Calculated properties

Q: What does r2SCAN give for InK₃H₂F₄ [C2/m]?
A: The formation energy is -2.09 eV atom⁻¹.

Task: estimate the r2SCAN result for PbSn2HgTe4 [Cmmm].
Answer: formation energy -0.26 eV atom⁻¹

Task: estimate the HSE06 result for PdUSb₂ [P4/nmm].
Answer: formation energy -0.89 eV atom⁻¹

Task: estimate the PBEsol result for Sr2GeS4 [P21/m].
Answer: formation energy -1.46 eV atom⁻¹

Task: estimate the PBEsol result for LiNiLa₂Ge₄ [Amm2].
Answer: formation energy -0.76 eV atom⁻¹

Q: What does HSE06 give for SnGeSi₈ [Imm2]?
A: The formation energy is 0.06 eV atom⁻¹.

Task: estimate the RPA@r2SCAN result for RuPdSb [F-43m].
Answer: formation energy -0.06 eV atom⁻¹

Task: estimate the LDA result for Hf₅Ta₄Ti [P4/mmm] (remark: doubtful: it includes the strain energy of another functional's geometry).
Answer: formation energy 0.20 eV atom⁻¹

Task: estimate the r2SCAN result for Hf₆GeAs₂ [P6̄2m] (P-62m order with 42% unlike pairs).
Answer: formation energy -0.79 eV atom⁻¹

Q: What does r2SCAN give for Tl2FeFCl3 [Immm] (remark: not the ground state)?
A: The formation energy is -1.43 eV atom⁻¹.

Task: estimate the r2SCAN result for GaV₂O₆ [C2/m].
Answer: formation energy -2.36 eV atom⁻¹

Task: estimate the r2SCAN result for Mo₅Nb₃ [P4/mmm].
Answer: formation energy -0.13 eV atom⁻¹

Q: What does MS1 give for Ga₈Mn₃Hf [P3m1] (remark: doubtful: it includes the strain energy of another functional's geometry)?
A: The formation energy is -0.04 eV atom⁻¹.

Q: What does HSE06 give for KHCl₂ [P2₁/m] (remark: doubtful: it includes the strain energy of another functional's geometry)?
A: The formation energy is -1.29 eV atom⁻¹.

Q: What does r2SCAN give for CuRuSc₂ [Fm3̄m]?
A: The formation energy is -0.49 eV atom⁻¹.

Q: What does PBEsol give for Pb2Zn2S3Te [Amm2]?
A: The formation energy is -0.38 eV atom⁻¹.